DFT results

Q: What does HSE06-D3//r2SCAN+rVV10 give for ZnCl2 on the fluorinated (111) surface of bixbyite In2O3 carrying 10.1 F atoms per nm² (coverage 0.56 per nm², intact) (remark: not checked against measurements; one of several forms of this termination)?
A: The Ead (negative values indicate attraction to the surface) is -2.03 eV.

Task: estimate the rev-vdW-DF2//r2SCAN+rVV10 result for aniline adsorbed on aminated monoclinic HfO2(001), with 3.8 bridging NH2 and 3.8 bridging OH per nm² (coverage 0.95 per nm², intact) (remark: not checked against measurements; the surface is metastable, as it has a lower form).
Answer: Ead (negative values indicate attraction to the surface) -0.82 eV

Q: What does vdW-DF2 give for HCHO(ads) on clean Ru(0001) (coverage 0.99 per nm², intact) (remark: the same calculation in r2SCAN+rVV10 missed its lab check)?
A: The Ead (negative values indicate attraction to the surface) is -0.81 eV.

Q: What does r2SCAN+rVV10//rev-vdW-DF2 give for Rh(CH2CHCH2)3_ads on rhodium (211) (remark: the same calculation in rev-vdW-DF2 missed its lab check; some starts fell apart, so it may be short-lived; the slab's lower magnetic state isn't used)?
A: The adsorption energy, with more negative values meaning stronger binding is -4.99 eV and the E_f [reference phases: Rh(s), CH4(g), H2(g)] is 6.50 eV.

Task: estimate the ωB97M-V//r2SCAN+rVV10 result for SiMeCl3 adsorbed on a free monolayer of MoS2 (coverage 0.72 per nm², intact) (remark: not checked against measurements).
Answer: Ead (negative values indicate attraction to the surface) -0.47 eV

Q: What does r2SCAN+rVV10 give for O2 on α-quartz SiO2(0001) with 9.7 geminal silanols per nm² (coverage 0.70 per nm², intact) (remark: this method missed its lab check)?
A: The Ead (negative values indicate attraction to the surface) is -0.16 eV.

Task: estimate the RPA+rSE@PBEsol//r2SCAN+rVV10 result for SiMe3(OMe) adsorbed on amorphous Al2O3 with 7.2 OH per nm² (coverage 0.90 per nm², intact) (remark: not checked against measurements; one small patch, and a learned potential made the glass; the surface is metastable, as it has a lower form).
Answer: Ead (negative values indicate attraction to the surface) -1.16 eV

Task: estimate the r2SCAN+rVV10 result for bis(N,N'-diisopropylacetamidinato)nickel adsorbed on bare NiSi(010), in the setting Pnma, whose b is the shortest axis (coverage 0.44 per nm², intact) (remark: not checked against measurements; partly dissociated, with a bond stretched by over 18%; the thin slab distorts; the surface is metastable, as it has a lower form).
Answer: Ead (negative values indicate attraction to the surface) -3.80 eV

Task: estimate the rev-vdW-DF2//r2SCAN+rVV10 result for SiH2(NHtBu)2 adsorbed on Si(100)-(2×1), with one OH and one H on each dimer, and every OH on the same side of the row (coverage 0.42 per nm², intact) (remark: not checked against measurements).
Answer: Ead (negative values indicate attraction to the surface) -0.95 eV

Task: estimate the r2SCAN+rVV10//rev-vdW-DF2 result for CH3CH2OH_ads on tungsten (110) (remark: the same calculation in rev-vdW-DF2 missed its lab check).
Answer: adsorption energy, with more negative values meaning stronger binding -1.13 eV and formation energy w.r.t. CH4(g) + H2O(g) + H2(g) 0.71 eV

Task: estimate the RPBE-D3//r2SCAN+rVV10 result for Hf(MeCp)2Me(OMe) adsorbed on bare α-MoO3(010) (coverage 0.77 per nm², intact) (remark: not checked against measurements; electrons probably enter the slab's conduction band, so it's sensitive to the cell and method; at best metastable, as a reacted form is lower in r2SCAN+rVV10).
Answer: Ead (negative values indicate attraction to the surface) -0.61 eV

Q: What does r2SCAN+rVV10//rev-vdW-DF2 give for HCl adsorbed on Si-terminated tetragonal MoSi2(112) precovered with 9.7 F per nm² (1.24 nm² cell) (remark: the same calculation in rev-vdW-DF2 missed its lab check on clean surfaces; the surface itself rearranges; may include a further rebuilding of the surface)?
A: The adsorption energy, with more negative values meaning stronger binding is -0.34 eV and the adsorption energy relative to that on the clean surface (positive = destabilized) is -0.05 eV.